{"compound": "orthorhombic W₂RhIr", "space_group": "Pmmm", "method": "r2SCAN meta-GGA", "states at Fermi level with spin-orbit coupling [per eV per atom]": 0.42, "cohesive energy with spin-orbit coupling [eV/atom]": 6.93}
{"compound": "In8GaSn2", "space_group": "Immm", "method": "r2SCAN meta-GGA", "states at Fermi level with spin-orbit coupling [per eV per atom]": 0.41}
{"compound": "Ba2LaIn2Bi4", "space_group": "C2/m", "method": "r²SCAN+rVV10", "states at Fermi level with spin-orbit coupling [per eV per atom]": 0.41}
{"compound": "TiTaNi4", "space_group": "P4/mmm", "method": "r2SCAN meta-GGA", "states at Fermi level with spin-orbit coupling [per eV per atom]": 0.41, "cohesive energy with spin-orbit coupling [eV/atom]": 5.42}